DFT results

KNaSmNbO5 (space group P4/nmm), (100) surface, 5.6 Å film | r²SCAN | E_vac − E_CBM: 3.2 eV
hexagonal SrHOCl (space group #186), (11-20) facet, d_slab = 6.2 Å | r2SCAN+D4 | E_vac − E_CBM: 1.3 eV
orthorhombic ZnSe (space group #59), (010) facet, d_slab = 12.3 Å | mBEEF | E_vac − E_CBM: 3.9 eV; vs measured: ZnSe (F-43m): electron affinity = 4.09 eV (300 K)
monoclinic wolframite NbScO4, (110) facet, d_slab = 7.3 Å | GAM | E_vac − E_CBM: 3.5 eV
trigonal CaBaLi2P2 (space group #164), (11-20) facet, d_slab = 4.4 Å | r²SCAN | E_vac − E_CBM: 2.1 eV
tetragonal LiNaTe (space group #129), (100) facet, d_slab = 6.7 Å | sX-LDA | E_vac − E_CBM: 3.1 eV
SrSnS2 (space group Pmn21), (110) surface, 11.7 Å film | GGA-PBEsol | E_vac − E_CBM: 2.7 eV
CdHgS2 (space group P3m1), (11-20) surface, 6.2 Å film | GGA-PBEsol | E_vac − E_CBM: 4.3 eV